When La(HCO2)3 (space group R3m) is calculated with r²SCAN (remark: signs depend on the cell's orientation), the piezoelectric stress coefficient (e15) is -0.17 C/m², the piezoelectric stress coefficient (e22) is 0.20 C/m², the piezoelectric stress coefficient (e31) is -0.07 C/m² and the piezoelectric stress coefficient (e33) is -0.34 C/m².

We ran r²SCAN on orthorhombic Pr<sub>4</sub>O<sub>4</sub>(PO<sub>4</sub>)Cl (space group Pmn2<sub>1</sub>, #31) (remark: signs depend on the cell's orientation) and found that its piezoelectric stress coefficient (e15) is 0.96 C/m², its piezoelectric stress coefficient (e24) is -0.06 C/m², its piezoelectric stress coefficient (e31) is -0.07 C/m², its piezoelectric stress coefficient (e32) is -0.06 C/m² and its piezoelectric stress coefficient (e33) is 0.01 C/m².

We ran r²SCAN on CuAlTeS (space group I212121) (remark: signs depend on the cell's orientation) and found that its piezoelectric stress coefficient (e14) is -0.04 C/m², its piezoelectric stress coefficient (e25) is -0.02 C/m² and its piezoelectric stress coefficient (e36) is -0.03 C/m².

When monoclinic (H<sub>3</sub>O)Al(H<sub>5</sub>O<sub>2</sub>)F<sub>5</sub>·2H<sub>2</sub>O (space group Pc, #7) is calculated with r²SCAN+rVV10 and r²SCAN (remark: signs depend on the cell's orientation), the piezoelectric stress coefficient (e31) is -0.01 C/m², the piezoelectric stress coefficient (e32) is 0.03 C/m², the piezoelectric stress coefficient (e33) is 0.35 C/m² and the piezoelectric stress coefficient (e35) is -0.03 C/m².

When rhombohedral AlSiP (space group R3m, #160) is calculated with r²SCAN (remark: signs depend on the cell's orientation), the piezoelectric stress coefficient (e15) is 0.04 C/m², the piezoelectric stress coefficient (e22) is 0.01 C/m², the piezoelectric stress coefficient (e31) is 0.01 C/m² and the piezoelectric stress coefficient (e33) is 0.03 C/m².

When monoclinic ordered Cd<sub>0.5</sub>Zn<sub>0.5</sub>Se (space group Cm, #8) is calculated with r²SCAN+rVV10 and r²SCAN (remark: signs depend on the cell's orientation), the piezoelectric stress coefficient (e11) is 0.18 C/m², the piezoelectric stress coefficient (e12) is -0.06 C/m², the piezoelectric stress coefficient (e13) is -0.10 C/m², the piezoelectric stress coefficient (e15) is 0.06 C/m², the piezoelectric stress coefficient (e24) is -0.15 C/m² and the piezoelectric stress coefficient (e26) is -0.06 C/m².

We ran r²SCAN on triclinic BaGa<sub>2</sub>SiS<sub>6</sub> (space group P1, #1) (remark: signs depend on the cell's orientation) and found that its piezoelectric stress coefficient (e31) is -0.08 C/m², its piezoelectric stress coefficient (e32) is -0.03 C/m², its piezoelectric stress coefficient (e33) is -0.37 C/m², its piezoelectric stress coefficient (e34) is -0.24 C/m², its piezoelectric stress coefficient (e35) is -0.03 C/m² and its piezoelectric stress coefficient (e36) is -0.12 C/m².

We ran r²SCAN on monoclinic aluminium orthophosphate (AlPO<sub>4</sub>) (space group P2<sub>1</sub>, #4) (remark: signs depend on the cell's orientation) and found that its piezoelectric stress coefficient (e14) is 0.01 C/m², its piezoelectric stress coefficient (e16) is 0.05 C/m², its piezoelectric stress coefficient (e21) is 0.14 C/m², its piezoelectric stress coefficient (e22) is -0.14 C/m², its piezoelectric stress coefficient (e23) is 0.03 C/m² and its piezoelectric stress coefficient (e25) is -0.03 C/m².

We ran r²SCAN+rVV10 and r²SCAN on tetragonal RbBPh4 (C<sub>24</sub>H<sub>20</sub>BRb) (space group I-42m, #121) (remark: signs depend on the cell's orientation) and found that its piezoelectric stress coefficient (e14) is 0.04 C/m² and its piezoelectric stress coefficient (e36) is 0.01 C/m².

We ran r²SCAN+rVV10 and r²SCAN on monoclinic TlNbOBr<sub>4</sub> (space group C2, #5) (remark: signs depend on the cell's orientation) and found that its piezoelectric stress coefficient (e34) is 0.15 C/m² and its piezoelectric stress coefficient (e36) is -0.03 C/m².

When zinc-blende CdS (space group F-43m) is calculated with r²SCAN (remark: signs depend on the cell's orientation), the piezoelectric stress coefficient (e14) is 0.29 C/m².

When tetragonal SrCu<sub>2</sub>SiS<sub>4</sub> (space group I-42m, #121) is calculated with r²SCAN (remark: signs depend on the cell's orientation), the piezoelectric stress coefficient (e14) is -0.26 C/m² and the piezoelectric stress coefficient (e36) is -0.32 C/m².